First-principles data

compound & space group & system & method & remark & result \\
\hline
Au3Cu5Sn8 & P-3m1 & neutral H interstitial, 48-atom cell, from the pure elements & PET-OMat-S (machine-learned potential) & - & E$_{form}$ 0.78 eV \\
intermetallic Fe$_7$Rh & Im$\bar{3}$m, #229 & Rh-site Co, 1 in every 4 substituted & PBEsol+DMFT & - & largest lasting magnetic moment of any d shell in the paramagnetic regime 2.110 μB; maximum short-time (τ = 0) d-shell moment 2.505 μB \\
barium ruthenium oxide (BaRu$_2$O$_6$) & Pbam, #55 & (100) facet, 12.0 Å slab & DFT-HSE06 & doubtful: it includes the strain energy of another functional's geometry & surface energy 0.68 J m⁻² \\
intermetallic Mg$_6$PtIn$_2$ & P31m, #157 & Pt-site Co, 1 in every 6 substituted & DFT-PBEsol & - & substitution energy E$_{sub}$ 2.51 eV \\
Ta$_5$NbAs$_3$P$_3$ & P3m1, #156 & neutral As vacancy (site 2 of 3), 36-atom supercell, elemental reference states & DFT-r2SCAN & - & E$_{form}$ 4.01 eV \\
titanium manganese gallium carbide (TiMnGaC) & P6$_3$mc, #186 & (10$\bar{1}$0) facet, 5.1 Å slab & PBEsol+DMFT & - & largest lasting magnetic moment of any d shell in the paramagnetic regime 1.563 μB; maximum short-time (τ = 0) d-shell moment 2.465 μB; ratio of the quasiparticle effective mass to the band mass 2.249 \\
intermetallic Mn$_3$Fe$_6$PdNi$_2$ & P4mm, #99 & Ni-site Co (next to 8 Fe and 4 Mn), 1 in every 8 substituted & DFT-r2SCAN & - & cell parameter a 3.687 Å; lattice constant c 11.22 Å; average distance from the dopant site to its 12 nearest neighbors 2.626 Å; per-atom volume change ΔV/V$_0$ 0.234 % \\
Ti4Ru5Sn & P4/mmm & - & DFT-PBEsol & - & DOS within ~0.2 eV of E$_F$ 0.212 states/eV per atom; Voigt–Reuss–Hill shear modulus 113.5 GPa; Young's modulus (Voigt–Reuss–Hill average) 292.4 GPa; stiffness matrix element C11 421.4 GPa; stiffness matrix element C12 129.3 GPa; stiffness matrix element C13 135.2 GPa \\
Zr2Ir6B & Fm-3m & (111) surface, 9.3 Å film & MACE-MPA-0 (machine-learned potential) & - & surface energy 2.36 J m⁻² \\
strontium indium oxide (Sr$_7$In$_3$O$_2$) & P2/m, #10 & neutral In vacancy (next to 12 Sr), 24-atom supercell, elemental reference states & DFT-PBEsol & - & E$_{form}$ 2.35 eV \\
alpha-cristobalite GeO$_2$ & P4$_1$2$_1$2, #92 & (001) facet, 7.2 Å slab & DFT-PBEsol & - & electron affinity χ 5.87 eV \\
intermetallic HfRuGa$_5$ & P4/mmm, #123 & neutral antisite Ru on the Ga sublattice (11-fold site), 28-atom supercell, elemental reference states & mBEEF & doubtful: it includes the strain energy of another functional's geometry & E$_{form}$ 0.68 eV \\